Computed values

When monoclinic Hf2Zr4Pt3AuNi2Al6 (Cm) is calculated with HSE06, the D(E) averaged from about 0.4 eV below to about 0.4 eV above E_F is 0.274 states/eV per atom.
When Ir on the As site (Ir_As) in tetragonal Cu3AsS4 (I-42m) (1/4 substitution) is calculated with TM, the D(E) averaged from about 0.4 eV below to about 0.4 eV above E_F is 0.246 states/eV per atom.
When Sc on the Zr site (Sc_Zr) (site 1 of 3) in hexagonal HfZr5N6 (P-6m2) (1/20 substitution) is calculated with r2SCAN, the D(E) averaged from about 0.4 eV below to about 0.4 eV above E_F is 0.247 states/eV per atom.
When Cl substituting for Se (site 1 of 2) in 4Hb-TaSe2 (P63/mmc) (1 in 24) is calculated with r2SCAN, the D(E) averaged from about 0.4 eV below to about 0.4 eV above E_F is 0.553 states/eV per atom.
When orthorhombic CrGe2 (Pnma) is calculated with HSE06, the D(E) averaged from about 0.4 eV below to about 0.4 eV above E_F is 0.088 states/eV per atom.
We ran PBEsol on rhombohedral PdCuO2 (R-3m) and found that its D(E) averaged from about 0.4 eV below to about 0.4 eV above E_F is 0.772 states/eV per atom.
We ran r2SCAN+SOC on neutral Pd on the Sn site (Pd_Sn) in hexagonal ZrPdSn (P63/mmc) (periodic cell with 36 atoms) and found that its D(E) averaged from about 0.4 eV below to about 0.4 eV above E_F is 0.511 states/eV per atom.
When a neutral Sb-site vacancy (V_Sb) (next to 2 Pd) in tetragonal Ca2Pd3Sb4 (I4/mmm) (periodic cell with 36 atoms) is calculated with r2SCAN+SOC, the D(E) averaged from about 0.4 eV below to about 0.4 eV above E_F is 0.399 states/eV per atom.
When Zr4CuGa (P4/mcc) is calculated with r2SCAN, the D(E) averaged from about 0.4 eV below to about 0.4 eV above E_F is 1.144 states/eV per atom.
We ran TASK on neutral Al on the Cu site (Al_Cu) in tetragonal IrCu2Al3 (P4/mmm) (periodic cell with 24 atoms) and found that its D(E) averaged from about 0.4 eV below to about 0.4 eV above E_F is 0.264 states/eV per atom.
When Co on the Rh site (Co_Rh) (12-fold site) in tetragonal Rh3Al (P4/mbm) (1/24 substitution) is calculated with r2SCAN, the D(E) averaged from about 0.4 eV below to about 0.4 eV above E_F is 0.781 states/eV per atom, the degree of spin polarisation around E_F is -1.13 %, the M_tot per cell is 2.101 μ_B and the highest spin moment of any atom is 2.002 μ_B.
We ran r2SCAN on a neutral Y-site vacancy (V_Y) (next to 12 Fe, 3 Nb and 1 Y) in monoclinic Y3NbFe8 (Cm) (periodic cell with 36 atoms) and found that its D(E) averaged from about 0.4 eV below to about 0.4 eV above E_F is 0.793 states/eV per atom, its degree of spin polarisation around E_F is -52.21 %, its M_tot per cell is 43.68 μ_B and its highest spin moment of any atom is 2.655 μ_B.
When neutral Cr on the Pt site (Cr_Pt) (site 2 of 4) in tetragonal Nb2CrPt9 (P4/mmm) (periodic cell with 24 atoms) is calculated with PBEsol, the D(E) averaged from about 0.4 eV below to about 0.4 eV above E_F is 0.750 states/eV per atom, the degree of spin polarisation around E_F is 29.51 %, the M_tot per cell is 9.186 μ_B and the highest spin moment of any atom is 3.304 μ_B.
When tetragonal SrMg5Y4 (P4/mmm) is calculated with r2SCAN+SOC, the D(E) averaged from about 0.4 eV below to about 0.4 eV above E_F is 0.936 states/eV per atom.
We ran HSE06+D3(BJ) on a neutral S-site vacancy (V_S) (site 5 of 6) in trigonal Sn4S6SeTe (P3m1) (periodic cell with 36 atoms) and found that its D(E) averaged from about 0.4 eV below to about 0.4 eV above E_F is 0.114 states/eV per atom.
When a neutral Pt-site vacancy (V_Pt) (next to 4 Au and 8 Pt) in tetragonal Pt4NiAu (P4/mmm) (periodic cell with 24 atoms) is calculated with PBEsol, the D(E) averaged from about 0.4 eV below to about 0.4 eV above E_F is 1.234 states/eV per atom, the degree of spin polarisation around E_F is -15.07 %, the M_tot per cell is 5.318 μ_B and the highest spin moment of any atom is 0.880 μ_B.
We ran r2SCAN on neutral Ti on the Ta site (Ti_Ta) (site 2 of 4) in orthorhombic Ta5Ti3C8 (C222) (periodic cell with 32 atoms) and found that its D(E) averaged from about 0.4 eV below to about 0.4 eV above E_F is 0.284 states/eV per atom.
We ran rev-vdW-DF2 on tetragonal IrIn6 (P4/mmm) and found that its D(E) averaged from about 0.4 eV below to about 0.4 eV above E_F is 0.478 states/eV per atom.
When a neutral native Pt interstitial (Pt_i) in tetragonal Sr4PtAg (P4/mmm) (periodic cell with 24 atoms) is calculated with HSEsol, the D(E) averaged from about 0.4 eV below to about 0.4 eV above E_F is 0.458 states/eV per atom.
When a neutral Pd-site vacancy (v_Pd) (site 5 of 5) in tetragonal VPd14Ga (P4/mmm) (periodic cell with 32 atoms) is calculated with HSE06, the D(E) averaged from about 0.4 eV below to about 0.4 eV above E_F is 0.613 states/eV per atom.
When tetragonal W2IrCo (P4/mmm) is calculated with BEEF-vdW, the D(E) averaged from about 0.4 eV below to about 0.4 eV above E_F is 0.627 states/eV per atom.
We ran PBEsol on W on the Mo site (W_Mo) in cubic MgMoFe4 (F-43m) (1/4 substitution) (remark: doubtful) and found that its D(E) averaged from about 0.4 eV below to about 0.4 eV above E_F is 0.981 states/eV per atom, its degree of spin polarisation around E_F is -6.88 %, its M_tot per cell is 22.89 μ_B and its highest spin moment of any atom is 1.634 μ_B.
We ran PBEsol on a neutral Pt-site vacancy (V_Pt) (next to 4 Ag and 8 Pt) in tetragonal Pt3Ag5 (P4/mmm) (periodic cell with 32 atoms) and found that its D(E) averaged from about 0.4 eV below to about 0.4 eV above E_F is 0.685 states/eV per atom.
We ran HISS on a neutral O-site vacancy (V_O) (site 1 of 3) in tetragonal Ba3LaTi4O12 (P4/mmm) (periodic cell with 40 atoms) and found that its D(E) averaged from about 0.4 eV below to about 0.4 eV above E_F is 0.179 states/eV per atom.
When orthorhombic La6Ni4N6Sb3P (Amm2) is calculated with r2SCAN+rVV10, the D(E) averaged from about 0.4 eV below to about 0.4 eV above E_F is 0.310 states/eV per atom.
We ran PBEsol on As on the Ga site (As_Ga) in tetragonal MgPt5Ga (P4/mmm) (1/4 substitution) and found that its D(E) averaged from about 0.4 eV below to about 0.4 eV above E_F is 0.713 states/eV per atom.
When a neutral Zn-site vacancy (V_Zn) (next to 2 Pt and 1 Zn) in orthorhombic Y2PtZn3 (Pmm2) (periodic cell with 24 atoms) is calculated with PBEsol, the D(E) averaged from about 0.4 eV below to about 0.4 eV above E_F is 0.656 states/eV per atom.
We ran HSEsol on Bi on the Sb site (Bi_Sb) in permingeatite (Cu3SbSe4) (1/4 substitution) and found that its D(E) averaged from about 0.4 eV below to about 0.4 eV above E_F is 0.205 states/eV per atom.
We ran r2SCAN on Pt substituting for Rh (next to 6 Rh and 6 Ru) in Ru7Rh2Ni (P3m1) (25% Pt) and found that its D(E) averaged from about 0.4 eV below to about 0.4 eV above E_F is 1.010 states/eV per atom.
When Li on the Zn site (Li_Zn) in rhombohedral Ca2Rh3Zn (R-3m) (1/4 substitution) is calculated with vdW-DF3-opt2, the D(E) averaged from about 0.4 eV below to about 0.4 eV above E_F is 0.907 states/eV per atom.
When La on the Ba site (La_Ba) in orthorhombic Ba2CuO3 (Immm) (1/10 substitution) is calculated with MVS (remark: doubtful: the average over energy may be far from the value at the Fermi level itself, and can even change the other way), the D(E) averaged from about 0.4 eV below to about 0.4 eV above E_F is 0.157 states/eV per atom.
When C on the B site (C_B) in tetragonal Sc2Rh5CuB2 (P4/mbm) (1/8 substitution) is calculated with r2SCAN, the D(E) averaged from about 0.4 eV below to about 0.4 eV above E_F is 0.460 states/eV per atom.